DFT results

Calculations on polar o-HfO2 co-doped on the cation sublattice with La (6.25%) and Nb (6.25%) (clamped to the polar phase's (001) plane at 0% biaxial strain, in its own lowest orientation, one quasi-random Hf28La2Nb2O64 cell) with PBEsol (remark: not checked against measurements) yield a relative energy with respect to the ferroelectric Pca2_1 film of 0.0 meV per formula unit.

With r²SCAN+rVV10, we obtain for monoclinic (P21/c) ZrO2 with Gd on 12.5% of the cation sites and compensating vacancies on 3.12% of the O sites (clamped to the polar phase's (001) plane at 0% biaxial strain, in its own lowest orientation, one quasi-random Zr28Gd4O62 cell) (remark: not checked against measurements; a more distorted form of the stress-free polar phase is lower) a relative energy with respect to the ferroelectric Pca2_1 film of -19.7 meV per formula unit.

With PBEsol, we obtain for beryllium-doped tetragonal Hf0.5Zr0.5O2 (space group P42/nmc) with Be on 3.12% of its cation sites and compensating vacancies on 1.56% of its O sites (clamped to the polar phase's (001) plane at -2% biaxial strain, in its own lowest orientation, one quasi-random Zr16Hf15BeO63 cell) (remark: the same calculation in r2SCAN+rVV10 missed its lab check) a relative energy with respect to the ferroelectric Pca2_1 film of 9.8 meV per formula unit.

With r²SCAN+rVV10, we obtain for Pca2₁ Hf0.5Zr0.5O2 with 12.5% Ce on the cation sites (clamped to the polar phase's (001) plane at -2% biaxial strain, in its own lowest orientation, one quasi-random Hf14Zr14Ce4O64 cell) (remark: not checked against measurements) a relative energy with respect to the ferroelectric Pca2_1 film of -24.1 meV per formula unit.

With r2SCAN, we obtain for Ti-doped monoclinic HfO2 (P21/c) with 12.5% of cation sites substituted (clamped to the polar phase's (111) plane at -2% biaxial strain, in its own lowest orientation, one quasi-random Hf28Ti4O64 cell) (remark: not checked against measurements; the monoclinic phase is strongly distorted) a relative energy with respect to the ferroelectric Pca2_1 film of -26.9 meV per formula unit.

With LDA, we obtain for tetragonal (P42/nmc) ZrO2 co-doped with 6.25 at.% Al and 6.25 at.% Ta (cation basis) (clamped to the polar phase's (001) plane at -2% biaxial strain, in its own lowest orientation, one quasi-random Zr28Al2Ta2O64 cell) (remark: the same calculation in r2SCAN+rVV10 missed its lab check) a relative energy with respect to the ferroelectric Pca2_1 film of -7.2 meV per formula unit.

With HSE06 on r²SCAN+rVV10 geometries, we obtain for polar orthorhombic (Pca21) HfO2 with Er on 6.25% of the cation sites and compensating vacancies on 1.56% of the O sites (clamped to the polar phase's (111) plane at 0% biaxial strain, in its own lowest orientation, one quasi-random Hf30Er2O63 cell) (remark: not checked against measurements) a relative energy with respect to the ferroelectric Pca2_1 film of 0.0 meV per formula unit.

With LDA, we obtain for antipolar orthorhombic Pbca Hf0.5Zr0.5O2 (clamped to the polar phase's (101) plane at -3% biaxial strain, in its own lowest orientation, one quasi-random Hf16Zr16O64 cell) (remark: not checked against measurements) a relative energy with respect to the ferroelectric Pca2_1 film of -30.6 meV per formula unit.

Calculations on Hf0.5Zr0.5O2 with the monoclinic P21/c structure, La acceptors on 12.5% of the cation sublattice, O-site vacancies (3.12%) providing charge compensation (clamped to the polar phase's (001) plane at 0% biaxial strain, in its own lowest orientation, one quasi-random Hf14Zr14La4O62 cell) with HSE06 on r²SCAN+rVV10 geometries (remark: not checked against measurements) yield a relative energy with respect to the ferroelectric Pca2_1 film of -15.2 meV per formula unit.

Calculations on Hf0.5Zr0.5O2 with the monoclinic P21/c structure, Sr acceptors on 6.25% of the cation sublattice, O-site vacancies (3.12%) providing charge compensation (clamped to the polar phase's (001) plane at -2% biaxial strain, in its own lowest orientation, one quasi-random Hf15Zr15Sr2O62 cell) with PBEsol (remark: not checked against measurements) yield a relative energy with respect to the ferroelectric Pca2_1 film of -19.2 meV per formula unit.

Calculations on antipolar orthorhombic Pbca Hf0.5Zr0.5O2 with 3.12% uncompensated O vacancies on the O sites (clamped to the polar phase's (111) plane at 0% biaxial strain, in its own lowest orientation, one quasi-random Hf16Zr16O62 cell) with PBEsol (remark: not checked against measurements) yield a relative energy with respect to the ferroelectric Pca2_1 film of -15.8 meV per formula unit.

With r²SCAN+rVV10, we obtain for polar orthorhombic (Pca21) ZrO2 with Lu on 6.25% of the cation sites and compensating vacancies on 1.56% of the O sites (clamped to the polar phase's (111) plane at +2% biaxial strain, in its own lowest orientation, one quasi-random Zr30Lu2O63 cell) (remark: not checked against measurements) a relative energy with respect to the ferroelectric Pca2_1 film of 0.0 meV per formula unit.

Calculations on polar orthorhombic (Pca21) ZrO2 with Ga on 6.25% of the cation sites and compensating vacancies on 1.56% of the O sites (clamped to the polar phase's (111) plane at 0% biaxial strain, in its own lowest orientation, one quasi-random Zr30Ga2O63 cell) with HSE06 on r²SCAN+rVV10 geometries (remark: not checked against measurements) yield a relative energy with respect to the ferroelectric Pca2_1 film of 0.0 meV per formula unit.

Calculations on antipolar o-Hf0.5Zr0.5O2 (Pbca) with 3.12% Ba cation substitution compensated by 1.56% vacancies on the O sublattice (clamped to the polar phase's (001) plane at -2% biaxial strain, in its own lowest orientation, one quasi-random Zr16Hf15BaO63 cell) with PBEsol (remark: not checked against measurements) yield a relative energy with respect to the ferroelectric Pca2_1 film of -42.7 meV per formula unit.

With r2SCAN, we obtain for antipolar o-HfO2 (Pbca) with 6.25% In cation substitution compensated by 1.56% vacancies on the O sublattice (clamped to the polar phase's (111) plane at 0% biaxial strain, in its own lowest orientation, one quasi-random Hf30In2O63 cell) (remark: not checked against measurements) a relative energy with respect to the ferroelectric Pca2_1 film of -11.9 meV per formula unit.

With r²SCAN+rVV10, we obtain for monoclinic (P21/c) ZrO2 with Mg on 6.25% of the cation sites and compensating vacancies on 3.12% of the O sites (clamped to the polar phase's (001) plane at +2% biaxial strain, in its own lowest orientation, one quasi-random Zr30Mg2O62 cell) (remark: not checked against measurements) a relative energy with respect to the ferroelectric Pca2_1 film of -69.3 meV per formula unit.